Sc2HfO5 in C2/c, no. 15
functional: r²SCAN
remark: doubtful
me*: 1.78 m_0